DFT results

Task: estimate the PBEsol on r²SCAN+rVV10 geometries result for paired Al_Hf and V_O at the 180° DW on (010) in o-Hf0.5Zr0.5O2 (Pca2_1) (Pbca-like DW, reversed tetragonal mode, in-register polar layers, c-layered cations, q = +1, pair at nonpolar parent positions (0, 0, 0) and (0.25, -0.25, 0.25), O site (CN = 3), A_DW = 53 Å² per pair, DW motion via the through-cation-plane O path) (remark: not checked against measurements).
Answer: DW migration barrier, defect-free, same wall area 0.729 eV

Task: estimate the DFT-HSE06 result for Cl on C's site in 3C-SiC [F-43m].
Answer: zero-phonon transition energy for hole capture by the q = +2 defect 1.39 eV, relaxation energy for hole capture in charge state +2 0.12 eV, PL peak position for radiative hole capture by the +2 charge state 1.27 eV and 300 K emission peak width (FWHM) for capture of a VBM hole by the +2 charge state 0.19 eV

Task: estimate the DFT-r2SCAN result for Ga on Si's site next to a vacancy of Si in zinc-blende SiGe [F-43m] (an ordered alloy, net spin 0 μB at charge -1 and 1 μB at charge -2) (remark: the same atoms are lower as another defect; the spin is unsure; the pair isn't bound at some charges; such barriers missed their lab check, and real ones can be far lower).
Answer: Marcus barrier for electron capture in charge state -1 0.15 eV and E_b (Marcus), hole capture, q = -2 0.78 eV

Q: What does r²SCAN-D4//ωB97X-D3(BJ) give for the gas-phase dissociative electron attachment e⁻ + SiCl2(OMe) → SiCl2 + OCH3⁻ (remark: not checked against measurements)?
A: The 0 K thermochemical limit for the reaction is 1.73 eV.

Task: estimate the LAK + Boltzmann transport with a constant relaxation time result for rutile PtO2 [P42/mnm] (r2SCAN structure) (remark: the same calculation in r2SCAN missed its lab check on Hall coefficients for a constant mean free path; it has a gap, or nearly one, in some functional, so may be no metal; the lattice has imaginary phonons at 295 K in one or more functionals; a component's sign depends on the scattering that is assumed).
Answer: normal Hall coefficient at 295 K (low field along a, negative for n-type conduction) -46.9 ×10⁻¹⁰ m³/C, normal Hall coefficient at 295 K in a weak magnetic field parallel to c (negative for n-type conduction) -24.2 ×10⁻¹⁰ m³/C and low-field ordinary Hall constant at 295 K, averaged over field directions (positive if hole-like) -39.3 ×10⁻¹⁰ m³/C

Q: What does DFT-HSE06 give for Sn_In-H complex near the a-HfO2/a-In2O3 interface (within non-crystalline In2O3, 0.3 Å from interface no. 1) (remark: one site in one model; not checked against measurements)?
A: The binding energy of H relative to a free H atom (positive if bound), charge state +1 before and after binding is 1.63 eV.

Q: What does B3LYP-D4/C-PCM give for the first intermediate in the aqueous cleavage of the Si-O bond of SiF3-OB(OH)3⁻ (a cluster model of borosilicate glass) by H3PO4 (3 further explicit waters, etchant at 1 mol/L, associative path; at this point: adduct)?
A: The interatomic distance r(Si-O) for the bond to the departing group is 1.621 Å.

Task: estimate the HSE06 ΔSCF on r²SCAN+rVV10 geometries result for an N atom (in C6H6N; bonded to H and C, and to Si of the surface) of the adsorbed product of the step OH* + aniline → NHPh* + H2O on amorphous SiO2 with 4.1 OH groups/nm² (adsorbed at an areal density of 0.69/nm²) (remark: not checked against measurements; one small patch, and a learned potential made the glass; the surface is metastable, as it has a lower form; the product may have lower forms).
Answer: shift in nitrogen 1s binding energy from that of nitrogen bonded to 2 H and C in gaseous aniline -0.67 eV

Task: estimate the rev-vdW-DF2 result for the reaction AlBr2* → AlBr* + Br* on Mo(111).
Answer: Al-Br bond length in the transition state (breaking bond) 3.61 Å, magnitude of the imaginary vibrational wavenumber at the saddle point, slab kept rigid 22 1/cm, q_Bader(ads) at the TS -0.33 e and E_ZPE(TS) − E_ZPE(IS) 0.00 eV

Task: estimate the r²SCAN+rVV10 result for a free-standing (-111) slab of monoclinic (P21/c) ZrO2 with 6 cation layers (nothing adsorbed on either face) (remark: this method missed its lab check).
Answer: interlayer relaxation between cation layers 1 and 2 relative to the bulk (numbered from the surface, averaged over both faces) 0.5 %, interlayer relaxation between cation layers 2 and 3 relative to the bulk (numbered from the surface, averaged over both faces) 0.2 % and interlayer relaxation between cation layers 3 and 4 relative to the bulk (numbered from the surface, averaged over both faces) 0.2 %

Task: estimate the harmonic transition-state theory on optB88-vdW//rev-vdW-DF2 result for the reaction Ni(tmeda)Cl2* → Ni(CH3N(CH2)CH2CH2N(CH3)CH3)Cl2* + H* on Ni/Si-terminated NiSi(111) (tmeda: tetramethylethylenediamine) (remark: the same calculation in rev-vdW-DF2 missed its lab check on barriers; it probably has a faster way to split).
Answer: decadic logarithm of the forward rate coefficient in s⁻¹ at 200 °C -4.9, decadic logarithm of the forward rate coefficient in s⁻¹ at 300 °C -2.0, decadic logarithm of the forward rate coefficient in s⁻¹ at 400 °C 0.1, log10 of the reverse reaction rate per site in s⁻¹ at unit coverages and 300 °C -16.0 and log10 of the fraction of gas-phase collisions with the surface that lead to reaction at 300 °C 0.0

Q: What does DFT-HSE06 give for Sb on N's site in β-Si3N4 [P63/m] (in its lowest form at each charge) (remark: its two charges lie on unlike sites or axes; not checked against measurements)?
A: The (2+/0) CTL above the VBM is 1.91 eV, the linear pressure coefficient of ε(+2/0) − E_VBM is -15 meV/GPa and the pressure coefficient of the depth of the (+2/0) charge transition level below the conduction band edge is 29 meV/GPa.

Task: estimate the CCSD(T)//ωB97X-D3(BJ) result for the gas-phase dissociative electron attachment e⁻ + PH(tBu) → P(tBu)⁻ + H (remark: not checked against measurements).
Answer: 0 K thermochemical limit for the reaction 2.36 eV

Task: estimate the r²SCAN+rVV10 result for the reaction Si-CH3 + H2 → Si-H + CH4 of one molecule with one Si-CH3 bond in methyl-terminated OSG (SiCOH) with Me/Si = 1.0 (Si22C22O33H66 cell) (at one 1.85 Å bond picked for a low product, with the attacked Si bonded to 3 O and 1 C, and the leaving C to 3 H and 1 Si at angles of 110°, 110° and 113° to the bond, at the transition state) (remark: the glass is a bond-switching model; other bonds change too).
Answer: net charge on the attacked Si by Bader partitioning 3.18 e, Bader charge of the leaving carbon -0.48 e, Bader charge of the molecule-derived attacking H -0.52 e and net Bader charge on the transferring H 0.12 e

Q: What does PBE0-D3(BJ)/SMD//B3LYP-D4 with no outer waters give for the aqueous conversion of [WO3(C2H4NO2)(OH)]²⁻ (distorted octahedral, singlet, ligand bound by 1 amine N and 1 carboxyl O) to [WO3(C2H4NO2)(OH)]²⁻ (trigonal bipyramidal, singlet, ligand bound by 1 amine N) (ligand, in any protonation state: glycinate) (remark: not checked against measurements)?
A: The change in standard Gibbs free energy at 25 °C is -0.1 kJ mol⁻¹.

Task: estimate the DFT-r2SCAN result for the 24 In atoms in amorphous InGaZnO4 (cooled at 270 K/ps) (defect-free, quenched sample 2) (remark: not checked against measurements; a learned potential made the glass).
Answer: average initial-state chemical shift in In 1s binding energy for the 11 sites that are 5-fold coordinated by oxygen, referenced to the mean over all indium sites 0.05 eV and average initial-state chemical shift in In 1s binding energy for the 12 sites that are 6-fold coordinated by oxygen, referenced to the mean over all indium sites -0.08 eV